DFT results

bare a-InGaZnO₄ surface, surface In atom (bonded to 4 O, and to I of the adsorbate; 1.1 Å below the adsorbate-free surface's top heavy atom) beside intact adsorbed SiH2I2, coverage 0.86 per nm²
functional: PBEsol ΔSCF on r²SCAN+rVV10 geometries
remark: its lab check passed, but had no case like this; one small patch, and a learned potential made the glass; its calibration, in a metal, may not carry over; at best metastable, as a reacted form is lower
In 3d5/2 binding energy (referenced to the vacuum level of the adsorbate-free surface, calibrated to one measured line): 449.89 eV

AlN (wurtzite), Ca content 12.5% and Zr content 12.5% of cation sites, stress-free, one quasi-random Al36Ca6Zr6N48 cell
functional: r²SCAN+rVV10
remark: this method missed its lab check
εxx^∞ (x ⊥ c): 4.90
electronic dielectric constant along [0001]: 5.11

the reaction SiHF* → SiF* + H* on Si-terminated Mo3Si(110)
functional: RPBE//rev-vdW-DF2
remark: not checked against measurements
ΔE of reaction with adsorbates at infinite separation: 0.31 eV

gas-phase dissociative ionization e⁻ + MoCpH → MoCp⁺ + H + 2 e⁻
functional: CCSD(T)//ωB97X-D3(BJ)
remark: not checked against measurements; some of this molecule's thresholds have a large triples correction; a ground state's spin is unsure
thermochemical threshold at 0 K: 8.97 eV

amorphous indium gallium zinc oxide with an atomic ratio of In:Ga:Zn = 2:1:3, In atom (bonded to 5 O; 3.57 Å from the defect) at an O vacancy (charge 0; the missing O was bonded to 1 In, 2 Ga and 1 Zn; nearest metals Ga at 1.5 Å, In at 1.9 Å, Zn at 2.0 Å, Ga at 2.4 Å and In at 3.2 Å)
functional: HSE06 on r²SCAN geometries
remark: such values missed their lab check, which had only other elements; a learned potential made the glass
¹¹⁵In C_Q: 205 MHz

amorphous SiO₂ surface with an OH density of 4.1 nm⁻², reaction O-H* + SiMe3(NHSiMe3) → O-SiMe3* + SiMe3(NH2) (SiMe3(NHSiMe3) = hexamethyldisilazane), 1.45 nm² cell
functional: r²SCAN+rVV10
remark: this method missed its lab check on barriers; one patch of a glass that a learned potential made; the reference surface relaxed to a lower form; the slab has a lower form
activation barrier from the adsorbed state: 0.53 eV
apparent barrier (transition state vs. separated reactants): -0.58 eV
maximum activation energy from any minimum along the reaction path: 0.60 eV

native oxide of tungsten, modeled as amorphous WO₃ with 4.1 OH per nm², reaction OH* + Hacac → acac* + H2O (Hacac = acetylacetone (enol)), 1.46 nm² cell, gas at 10 Pa
functional: transition-state theory on ωB97M-V//r²SCAN+rVV10
remark: r2SCAN+rVV10 missed its lab check on sticking probabilities; one patch of a glass that a learned potential made; other bonds change too; with estimated vibrations
log10(r_net / s⁻¹) per site at 150 °C, competing reactions neglected: -6.8
log10(r_net / s⁻¹) per site at 250 °C, competing reactions neglected: -5.8
log10(r_net / s⁻¹) per site at 350 °C, competing reactions neglected: -5.1
log10(r_net / s⁻¹) per site at 450 °C, competing reactions neglected: -4.6

H–Si(111) (one Si–H bond per top-layer atom), O atom (in ClMoO2; bonded to Mo; one of 2 alike) of the adsorbed product of the step Si-H* + MoO2Cl2 → Si-MoO2Cl* + HCl, coverage 0.87 per nm²
functional: r²SCAN on r²SCAN+rVV10 geometries
remark: the product may have lower forms
Bader charge on O in the ground state: -0.80 e

SiI₂_ad → SiI_ad + I_ad on PtSi (011) (Si-terminated, axes b < a < c)
functional: rev-vdW-DF2
breaking Si-I bond distance at the TS: 2.93 Å
magnitude of the imaginary vibrational wavenumber at the saddle point, slab kept rigid: 16 1/cm
net adsorbate charge at the transition state from Bader analysis: 0.06 e
ZPE correction to the forward barrier: -0.01 eV

Cu2O(100) with 5.6 bridging OH per nm² (a model of copper's native oxide), H2 adsorbed, 1.43 nm² cell
functional: r²SCAN+rVV10
d_min(H_molecule–Cu_surface): 3.04 Å
total Bader charge of the adsorbed molecule: -0.01 e

polar Pca2₁ phase of Hf₀.₅Zr₀.₅O₂ with 6.25 cat.% Ga and 6.25 cat.% Ta, stress-free, one quasi-random Hf14Zr14Ga2Ta2O64 cell
functional: r²SCAN+rVV10
remark: not checked against measurements
calculated electronic band gap (counting any defect levels): 4.24 eV

gaseous AlMe(NCO), name: (isocyanato)(methyl)aluminium
functional: ωB97X-D3(BJ)
stockholder (Hirshfeld) charge on Al: 0.47 e
total Hirshfeld charge of the methyl group: -0.15 e
Hirshfeld charge on the isocyanato ligand: -0.32 e
Al Hirshfeld spin population: 0.78
sum of Hirshfeld atomic spin populations over the methyl ligand: 0.15
Hirshfeld spin population on the isocyanato ligand: 0.08

amorphous indium gallium zinc oxide with an atomic ratio of In:Ga:Zn = 2:3:1, O atom (bonded to 1 In and 3 Ga; 3.71 Å from the defect) at interstitial H (charge -1; as H on metal; nearest metals Zn at 1.6 Å, Ga at 2.6 Å, Ga at 2.7 Å, Ga at 3.1 Å and Ga at 3.1 Å)
functional: r²SCAN
remark: not checked against measurements; a learned potential made the glass; usually not the lowest form at this charge; without the cell's charged background, about 0.2 eV higher per unit of positive charge; with the core hole its sign may differ
initial-state oxygen 1s core-electron binding energy minus its mean value in the film without defects: 0.43 eV
O 1s binding energy shift in the initial-state approximation, relative to the same atom without the defect: -0.20 eV

F on O's site in amorphous In-Zn oxide (In:Zn = 1:5), at an O site originally bonded to Zn at 1.96 Å, Zn at 1.98 Å, Zn at 2.00 Å, In at 2.23 Å, Fermi level at the conduction band minimum, against ½F2 and ½O2
functional: HSE
remark: a learned potential made the glass; not checked against measurements; one site in one model
formation energy in charge state +1: -0.96 eV

bond scission in a free GaBr₃(C₂H₄) molecule to form GaBr₃ and C₂H₄
functional: CCSD(T)//ωB97X-D3(BJ)
remark: not checked against measurements
BDE at 0 K: 0.37 eV

the aqueous cleavage of the Ge-Si bond of Ge(SiH3)(OH)2-SiH3 (a cluster model of SiGe) by HF2⁻, 2 further explicit waters, etchant at 1 mol/L, associative path
functional: r²SCAN-D4/SMD//B3LYP-D4
remark: this method missed its lab check
free energy of the pre-reaction complex with respect to the isolated reactants at 25 °C: 11.3 kJ/mol
relative Gibbs free energy of TS1 (Ge-F bond forming and 3 H transfers, 25 °C, separated reactants set to zero): 46.2 kJ/mol
G_rel of the intermediate (adduct, 25 °C, separated reactants as reference): 33.2 kJ/mol
Gibbs free energy ΔG at 25 °C of the second transition state, involving cleavage of the Ge–Si bond and 2 hydrogen transfers, referenced to infinitely separated reactants: 131.9 kJ/mol
free energy of the product complex with respect to the isolated reactants at 25 °C: -28.5 kJ/mol